Computed values

1. YFe4As2 (space group P42/mnm): MACE-MPA-0 (machine-learned potential) shear modulus (VRH average) 50.34 GPa, Young's modulus (Voigt–Reuss–Hill average) 131.2 GPa, elastic constant C11 158.3 GPa, elastic constant C12 104.7 GPa, elastic constant C13 82.09 GPa, elastic constant C33 148.8 GPa
2. chalcopyrite ZnGeP2 (space group No. 122): MACE-MPA-0 (machine-learned potential) shear modulus (VRH average) 33.74 GPa, Young's modulus (Voigt–Reuss–Hill average) 88.00 GPa, elastic constant C11 108.8 GPa, elastic constant C12 57.94 GPa, elastic constant C13 60.79 GPa, elastic constant C33 98.14 GPa
3. tetragonal Mn4AlGa3Ge4 (space group No. 107): r2SCAN meta-GGA (remark: doubtful: the result may have an error that comes from the set-up or the analysis) shear modulus (VRH average) 60.44 GPa, Young's modulus (Voigt–Reuss–Hill average) 127.7 GPa
4. monoclinic ordered CsI1.5Br0.5 (space group No. 8): DFT (PBEsol) shear modulus (VRH average) 2.54 GPa, Young's modulus (Voigt–Reuss–Hill average) 6.90 GPa, highest zone-center phonon frequency of the computed cell 160.3 cm^-1, ν_VRH 0.361, longitudinal sound speed in the polycrystalline material 1.739 km s⁻¹, transverse sound velocity v_t of the polycrystalline aggregate 0.811 km s⁻¹
5. tetragonal Rb2PdH4 (space group No. 139): DFT (PBEsol) shear modulus (VRH average) 6.66 GPa, Young's modulus (Voigt–Reuss–Hill average) 17.30 GPa, elastic constant C11 20.93 GPa, elastic constant C12 9.68 GPa, elastic constant C13 9.82 GPa, elastic constant C33 29.52 GPa
6. tetragonal LaZnSi (space group No. 119): MACE-MPA-0 (machine-learned potential) shear modulus (VRH average) 50.81 GPa, Young's modulus (Voigt–Reuss–Hill average) 122.6 GPa, elastic constant C11 124.5 GPa, elastic constant C12 49.38 GPa, elastic constant C13 33.41 GPa, elastic constant C33 144.4 GPa
7. monoclinic GdSbO4 (space group No. 13): SevenNet-0 (machine-learned potential) shear modulus (VRH average) 60.30 GPa, Young's modulus (Voigt–Reuss–Hill average) 152.8 GPa, ν_VRH 0.267, longitudinal sound speed in the polycrystalline material 5.177 km s⁻¹, transverse sound velocity v_t of the polycrystalline aggregate 2.917 km s⁻¹, Debye temperature from elastic constants 406.8 K
8. triclinic SrAg2SiTe3Se (space group No. 1): DFT (PBEsol) shear modulus (VRH average) 10.80 GPa, Young's modulus (Voigt–Reuss–Hill average) 29.37 GPa, ν_VRH 0.360, longitudinal sound speed in the polycrystalline material 2.888 km s⁻¹, transverse sound velocity v_t of the polycrystalline aggregate 1.351 km s⁻¹, Debye temperature from elastic constants 149.4 K